{"formula": "4H-silicon carbide", "sg": "#186", "case": "nearest-neighbor B_{C}–Ge_{Si} pair", "xc": "hybrid DFT (HSE06)", "remark": "another spin is within 0.1 eV", "total magnetic moment in charge state +1 [Bohr magnetons]": 2}
{"formula": "monoclinic HfO2", "sg": "P21/c", "case": "Al on Hf's site next to Ca on Hf's site", "xc": "hybrid DFT (HSE06)", "remark": "the host may rearrange around Al_Hf–Ca_Hf(0)", "total magnetic moment in charge state 0 [Bohr magnetons]": 1}